Simulation summary

Within PBEsol ΔSCF on r²SCAN+rVV10 geometries, an O atom (in C2H5O3Zn; bonded to O and Zn) of the adsorbed product of the step O-ZnEt* + O3 → O-Zn(OOOEt)* (earlier: ZnEt2 binds at O-H and loses Et as C2H6) on hydroxylated wurtzite ZnO(0001) (5.6 bridging OH/nm²) (surface coverage 0.92 nm⁻²) (remark: not checked against measurements; the slab has an unscreened polarization field; the product may have lower forms) is found to have an O 1s binding energy shift relative to O bonded to O in gas-phase O3 of -6.60 eV.

an isolated pair of neutral V and Bi atoms (lowest electronic state found, spin-unrestricted) was studied in scalar-relativistic r²SCAN, where its expectation value of S² at a separation of 2.2 Å equals 2.87 and its expectation value of S² at a separation of 2.4 Å equals 3.27.

Within ωB97M-V/SMD//B3LYP-D4 with no outer waters, the [Ni(C6H5N3)(H2O)5]2+ cation in aqueous media (octahedral, triplet, ligand bound by 1 ring N, protonated at ring N; ligand, in any protonation state: benzotriazole) is found to have a Wiberg bond index (WBI) for Ni–N(ligand ring) of 0.23 and a Wiberg bond index (WBI) of the Ni–water bond of 0.16.

regular Hf–O bond near the interface between amorphous In2O3 and amorphous HfO2 on top of it (2.0 Å into the amorphous HfO2 from interface 1, total charge 0, reaction: Hf-O + H2 → Hf-H + H-O) was studied in RPBE (remark: one path at one site in one model; an end point may not be fully relaxed; not checked against measurements), where its initial-state energy relative to the isolated neutral site and gas-phase H2 equals 0.96 eV and its ΔETS vs. neutral site + H2(g) equals 2.58 eV.

Within PBEsol ΔSCF on r²SCAN+rVV10 geometries, a surface N atom (bonded to 3 Al, and to C of the adsorbate; level with the adsorbate-free surface's top heavy atom) beside intact adsorbed HCOOH on clean AlN(10-10) surface (surface coverage 1.08 nm⁻²) (remark: its lab check passed, but had no case like this; at best metastable, as a reacted form is lower) is found to have a N 1s core-level binding energy (CLBE, from the surface's pre-adsorption vacuum level, aligned to one measured peak) of 401.85 eV and a XPS chemical shift of N 1s from the substrate component of 0.49 eV.

The reaction O-H* + MoO2Cl2 → O-MoO2Cl* + HCl on hydroxylated monoclinic HfO2(-111) slab with a terminal OH density of 2.3 nm⁻² and a bridging OH density of 2.3 nm⁻² (1.31 nm² periodic slab model) was studied in r²SCAN+rVV10, where its Bader atomic charge of the O atom taking part in the reaction, at the transition state equals -1.17 e, its Bader atomic charge of the H atom taking part in the reaction, at the transition state equals 0.61 e, its Bader atomic charge of the Mo atom taking part in the reaction, at the transition state equals 2.67 e and its Bader atomic charge of the Cl atom taking part in the reaction, at the transition state equals -0.70 e.

the gas-phase dissociation AsCl2(OtBu) → AsCl(OtBu) + Cl was studied in PBE0-D3(BJ)//ωB97X-D3(BJ) (remark: not checked against measurements), where its D_0 equals 3.31 eV.

the gas-phase dissociative electron attachment e⁻ + EtC≡CEt → CH3CHCCCH2CH3⁻ + H (parent molecule: 3-hexyne) was studied in r²SCAN-D4//ωB97X-D3(BJ) (remark: not checked against measurements), where its thermochemical threshold Eth(0 K) equals 2.89 eV.

B2 HfRh (at the r2SCAN equilibrium geometry) was studied in LAK (remark: the lattice has imaginary phonons at 295 K in one or more functionals), where its Sharvin conductance per unit area through the (001) plane equals 1.10 ×10¹⁵ S/m², its Sharvin conductance per unit area through the (110) plane equals 1.21 ×10¹⁵ S/m² and its Sharvin conductance per unit area through the (111) plane equals 1.26 ×10¹⁵ S/m².

the conversion of adsorbed Mo(CH2CHCH2) and adsorbed oxygen into adsorbed Mo(CH2CHCH) and adsorbed OH on Mo(110) was studied in RPBE//rev-vdW-DF2 (remark: this method puts whole depositions too far uphill), where its reaction energy with each species adsorbed separately equals 0.86 eV.

Cu(Ti) in tetragonal SrTiO3 (charge -2, spin 1/2, about C1 symmetry, nucleus: O with 2 Ti at 1.93 to 2.03 Å and 2 Sr at 2.67 to 2.69 Å, 5.86 Å from the atom with the most spin) was studied in r²SCAN on HSE06 geometries (remark: some of the distortion may be the host's own; in a test radical the isotropic part was over 25% off the all-electron value), where its ¹⁷O isotropic hyperfine coupling constant equals -4.02 MHz and its axial component of the ¹⁷O hyperfine tensor, (A∥ − A_iso)/2 equals -0.93 MHz.

the reaction CpNi(C3H5)(g) + BH3(g) → CpNiH(g) + BH2CH2CHCH2(g) was studied in PW6B95-D3(BJ)//ωB97X-D3(BJ) (remark: not checked against measurements), where its enthalpy of the singlet transition state for step 1 of 2 relative to the separated reactants at 298 K equals 11.5 kJ/mol.

Within r²SCAN on HSE06 geometries, Fe(i) in beta-Si3N4 (charge +2, spin 2, about Ci symmetry, nucleus: Si with 4 N at 1.72 to 1.78 Å, 3.47 Å from the atom with the most spin, mean of 2 alike, the 2nd highest in isotropic coupling's size of 3 such) (remark: the isotropic part lacks core polarization) is found to have an A_iso(²⁹Si) of -0.34 MHz and an anisotropic ²⁹Si hyperfine constant b (A∥ = a + 2b) of -0.35 MHz.

N migration by the interstitial mechanism in RhSi (Pnma) (at the highest saddle for diffusion in three dimensions, N next to 2 Si and 2 Rh) was studied in r2SCAN, where its lower N vibrational frequency ħω normal to the jump path in a rigid host lattice equals 70 meV and its energy ħω of the higher of the two N modes transverse to the diffusion path (frozen lattice) equals 83 meV.

Within r²SCAN+rVV10, polar Pca2₁ Hf0.5Zr0.5O2 containing Nd on 12.5% of cation sites together with compensating O-site vacancies on 3.12% of O sites (σ = 0, single SQS configuration, Hf14Zr14Nd4O62) is found to have a mean Born dynamical charge of Nd of 4.14 e, a mean Born dynamical charge of Hf of 5.18 e, a mean Born dynamical charge of Zr of 5.28 e and a mean Born dynamical charge of O of -2.63 e.

An isolated 0.51 nm thick (111) slab of CoSi2 (Fm-3m) (atomic layers: 5, termination: Si on both faces, as-cut spacing to next Si layer: 1.53 Å, temperature: 300 K, transport direction: [10-1]) was studied in PBEsol on rescaled r²SCAN geometries (remark: not checked against measurements), where its ballistic conductance per unit width equals 6.52 G₀/nm, its specific ballistic conductance Gb/A equals 0.988 ×10¹⁵ S/m², its Sharvin conductance per unit area relative to the bulk value equals 1.23 and its electrical conductivity normalized to the bulk value for the same constant relaxation time equals 0.998.

gaseous WOCl4(OMe2) (name: tetrachloro(dimethyl ether)oxotungsten) was studied in ωB97M-V without VV10//ωB97X-D3(BJ) (remark: not checked against measurements), where its rotationally averaged electronic polarisability in the static limit equals 20.2 Å3.

Within r²SCAN-D4/SMD//B3LYP-D4, the aqueous cleavage of the In-O bond of In(OH)2(H2O)-OSn(OH)3 (a cluster model of an oxide of In, Ga, Zn or Sn, such as IGZO or ITO) by HCl (via initial addition of the incoming ligand to the metal, 1 M etchant as a preformed complex, 3 added explicit waters) (remark: this method missed its lab check; includes the metal's uptake of water; the metal may hold too few waters; forms with a further bridge, which can be much lower, were left out) is found to have a ΔG of the reactant complex vs. separated reactants (25 °C) of -128.5 kJ/mol, a free energy of the In–Cl bond-forming transition state TS1 relative to the isolated reactants at 25 °C of -94.1 kJ/mol, a relative Gibbs energy ΔG of the intermediate (bond uncleaved, incoming non-water group bound to the metal, 25 °C, separated reactants as zero) of -149.8 kJ/mol, a G(TS2) − G(separated reactants) for the In–O bond-breaking step at 25 °C of -110.7 kJ/mol and a G(product complex) − G(separated reactants) at 25 °C of -114.5 kJ/mol.

Within transition-state theory on rev-vdW-DF2//r²SCAN+rVV10, the reaction O-H* + HfCl4 → O-HfCl3* + HCl at a full inhibitor layer of aniline (bound by aniline + OH* → C6H6N* + H2O; 2.7 per nm²) on amorphous MoO3 with 4.1 × 10¹⁴ OH/cm² (model of Mo native oxide) (1.46 nm² slab cell, gas phase at 10 Pa) (remark: not checked against measurements; from a constrained structure, not a true saddle; one patch of a glass that a learned potential made; with estimated vibrations) is found to have an activation energy for reaction out of the adsorbed state from the Arrhenius equation at 250 °C of 0.45 eV, a lg(k/s⁻¹) for the reaction starting from the adsorbed state, 250 °C of 8.8 and a log10 of the probability of reaction per gas-surface collision at 250 °C of 0.0.

Within rev-vdW-DF2 on r²SCAN+rVV10 geometries, the reaction Si-O + HF → Si-F + H-O of one molecule with one Si-O bond in densified vitreous SiO2 (for one representative 1.62 Å Si–O bond, attacked Si coordinated by 4 O, leaving O by 2 Si, Si–O–Si angle 139°) (remark: not checked against measurements; the glass is a bond-switching model) is found to have a pre-reaction complex (PRC) formation energy from the free gas molecule and the empty glass host of 0.07 eV.

the N_O defect in amorphous InGaZnO4 with a low mass density of 4.75 g cm⁻³ (on a host O site, original nearest neighbours Ga (1.86 Å), Ga (1.89 Å) and In (2.23 Å)) was studied in r2SCAN (remark: a learned potential made the glass; not checked against measurements, and a related check on crystals missed; a single hole may be bound too weakly; one site in one model), where its (0/−1) thermodynamic transition level below the conduction band edge equals 0.96 eV and its (0/−1) thermodynamic transition level above the valence band edge equals 0.63 eV.

amorphous gallium zinc oxide (5:1 Ga:Zn) with one O replaced by F (O site, pre-defect bonds to Ga of 1.87/1.93/1.95 Å, EF = EC, vs. ½F2 and ½O2) was studied in HSE06 (remark: a learned potential made the glass; not checked against measurements; one site in one model), where its ΔEf (charge -1) equals 0.12 eV.

Within HSE06 on r²SCAN geometries, an O atom (bonded to 3 In; 3.75 Å from the defect) at interstitial H (charge +1; as a hydroxyl; nearest metals In at 2.9 Å, In at 2.9 Å, In at 2.9 Å, In at 3.1 Å and In at 3.1 Å) in amorphous In2O3 (remark: such values missed their lab check; a learned potential made the glass) is found to have a ¹⁷O quadrupolar coupling constant C_Q of 6.19 MHz.

the protolytic elimination of CH3CHCH2 from Rh(CH2CHCH2)(CO)2 + N2H4 to form Rh(NH2NH)(CO)2 in the gas phase was studied in transition-state theory with Eckart tunneling on CCSD(T)//ωB97X-D3(BJ) (remark: the same calculation in ωB97M-V missed its lab check on rates; its basis overbinds saddles with such heavy atoms, so the barrier is probably too low), where its base-10 logarithm of the limiting high-pressure rate constant k∞ in cm³ molecule⁻¹ s⁻¹ at 100 °C equals -25.0, its base-10 logarithm of the limiting high-pressure rate constant k∞ in cm³ molecule⁻¹ s⁻¹ at 200 °C equals -22.8, its base-10 logarithm of the limiting high-pressure rate constant k∞ in cm³ molecule⁻¹ s⁻¹ at 300 °C equals -21.4 and its base-10 logarithm of the limiting high-pressure rate constant k∞ in cm³ molecule⁻¹ s⁻¹ at 400 °C equals -20.3.